Simulation summary

[DFT-r2SCAN] am-InGaZnO4, O atom (neighbours Zn at 2.04 Å (which has 4 O), In at 2.08 Å (5 O), Zn at 2.09 Å (4 O), In at 2.11 Å (5 O); 2.75 Å from the defect) at an O vacancy (charge 0; the missing O was bonded to 2 In and 1 Zn; nearest metals Zn at 1.7 Å, In at 1.8 Å, In at 2.2 Å, Zn at 2.7 Å and Zn at 3.1 Å) (remark: such values missed their lab check; a learned potential made the glass): ¹⁷O QCC (C_Q) = -2.25 MHz, EFG asymmetry parameter η = 0.48